Simulation summary

When a (110)-oriented Sc2RuCo surface [No. 123] (11.1 Å thick) is calculated with r2SCAN, the average nearest-neighbour interatomic distance is 2.648 Å, the film thickness t from the outermost nuclear positions is 8.877 Å and the separation of the closest pair of atoms is 2.548 Å.